First-principles data

Calculations on a 2-atom Mn nanocluster on the CH3-capped Si(111) surface, one CH3 per top Si atom (lowest form found, unreacted with the surface) with PBEsol (remark: the same calculation in r2SCAN+rVV10 missed its lab check; may include a change of the surface itself; an atom lies within the surface; rests on an intact structure that is metastable against reacting with the surface) yield a binding energy per atom against free atoms (positive if bound) of 2.42 eV.